DFT results

DFT-LDA predicts that Al5AsGaP5 (space group #25) (+6.75% shear deformation between [001] and [010]) has a calculated Eg (direct) of 1.131 eV.

evGW0@PBEsol gives AlInTe6Zn3 (space group #146) a calculated Eg (direct) of 2.099 eV.

HSE06+D3 predicts that Bi2SSb2Te5 (space group #10) (ε_biax = +1.5% in the (001) plane) has a calculated Eg (direct) of 0.373 eV, a strain energy Es of 3.269 meV atom⁻¹ and a mean in-plane stress σ∥ (positive = tensile) of 1.102 GPa.

HSE06@PBE gives CdMg7O8 (space group #156) a calculated Eg (direct) of 2.640 eV.

PBEsol0 gives cubic perovskite barium titanate (+1.5% shear deformation between [001] and [110]) a calculated Eg (direct) of 3.864 eV. Experimentally, unstrained BaTiO3 (Pm-3m) has a band gap of 3.41 eV (thermal gap from high-temperature equilibrium conductivity (above 600 C), conductivity minimum vs PO2).

r²SCAN0 predicts that GeAs4STe6 (space group P-3m1) (+1.5% biaxial strain in the (0001) plane, other dimensions held) has a calculated Eg (direct) of 1.097 eV.

r²SCAN gives zinc tungstate (ZnWO4) (space group #88) a calculated Eg (direct) of 2.527 eV.

HSE gives TlGeBiI6 (space group P312) (on the lattice of CsGeBiI6) a calculated Eg (direct) of 2.752 eV.

GW (G0W0@HSE06) gives ZrPtS4 (space group P2/m) a calculated Eg (direct) of 2.149 eV.

r²SCAN0 gives AlLaOSi (space group #186) (at 5 gigapascals) a calculated Eg (direct) of 2.418 eV.

optB88-vdW gives CdGeILa (space group #166) a calculated Eg (direct) of 1.001 eV.

HSE predicts that KN3O6Zn (space group #146) has a calculated Eg (direct) of 4.005 eV.

B3LYP predicts that chalcopyrite ZnSnP2 (space group I-42d) has a calculated Eg (direct) of 1.943 eV and a median of the energy distribution of optical transitions of 5.077 eV. Measurements on it find a band gap of 1.66 eV (chalcopyrite, at Γ).

DFT-LDA gives Ag6AsPS6 (space group #146) a calculated Eg (direct) of 1.465 eV.

HSE predicts that Al6As2PSb3 (space group #1) (keeping the Ga6PAs2Sb3 lattice) has a calculated Eg (direct) of 1.409 eV.

B3PW91 predicts that AgLiO4Sr2 (space group #123) has a calculated Eg (direct) of 2.642 eV.

HSE predicts that MgCd2Sn2S5 (space group R-3m) has a calculated Eg (direct) of 1.072 eV and a harmonic average of the effective mass of holes over crystal directions of 0.457 mₑ.

HSE predicts that fergusonite lutetium niobate (space group #15) has a calculated Eg (direct) of 5.420 eV and a harmonic average of the effective mass of holes over crystal directions of 1.685 mₑ.

optPBE-vdW gives Cd5HgS3Se2Te (space group #8) (ε_biax = -2.4% in the (001) plane) (remark: doubtful: the gap is so narrow that the bands may be crossed or inverted) a calculated Eg (direct) of 0.093 eV.

HSE predicts that Ge2HgS2Te (space group #164) (at 1.5 gigapascals) (remark: doubtful) has a calculated Eg (direct) of 1.163 eV.

HSE06+D3 gives C20H13Br2Sb (space group #2) a calculated Eg (direct) of 3.838 eV.

HSE predicts that Ag2Se2SnTe (space group #36) (at 0.5 gigapascals) has a calculated Eg (direct) of 0.690 eV.

TASK predicts that NaSe2Yb (space group #194) (remark: 4f levels left out) has a calculated Eg (direct) of 3.893 eV.

HISS predicts that FePb2C6P6 (space group P-3) has a calculated Eg (direct) of 1.958 eV.